GGA-PBEsol predicts that ordered Cd$_{0.6}$Hg$_{0.2}$Zn$_{0.2}$S(11$\bar{2}$0) surface (R3m) (6.1 Å slab) has a surface energy of 0.41 J m⁻².